DFT results

[r²SCAN] stannite Cu2HgGeS4(101) slab [#121], outermost layer a half layer of Hg, subsurface S: mean surface energy = 0.45 J/m², mean tensile surface stress averaged over directions = -0.3 N/m
[r²SCAN] SrCa3Al8 [R3m], (01-12) surface, ending in SrCa over 2 Al and, on the other side, ending in 6 Al over 2 Ca: mean surface energy = 0.99 J/m², mean tensile surface stress averaged over directions = 1.3 N/m
[r²SCAN] Ba5Sn3(101) slab [#140], outermost layer Ba, subsurface Ba and Sn and, on the other side, outermost layer Ba, subsurface Sn, Ba, Sn, Ba and Sn: mean surface energy = 0.52 J/m², mean tensile surface stress averaged over directions = 0.4 N/m
[r²SCAN] BaMg3Ge2(001) slab [#12], outermost layer a half layer of Mg, subsurface Mg and Ge and, on the other side, outermost layer a half layer of Mg, subsurface Ba: mean surface energy = 0.81 J/m², mean tensile surface stress averaged over directions = 0.9 N/m